Task: estimate the DFT (PBEsol) result for C diffusion along the Σ5(310)[001] symmetric tilt GB in bcc Nb (remark: the same calculation in r2SCAN missed its lab check).
Answer: segregation energy, E_seg, with respect to the most stable bulk site in Nb (negative for attraction) -1.32 eV